Calculated properties

At the HSE06+D3 level, Li2SiTeSe2 (Cmc21) shows a formation energy of -0.87 eV per atom.
According to DFT-r2SCAN, ZrVO (P4/nmm) has a formation energy of -1.88 eV per atom.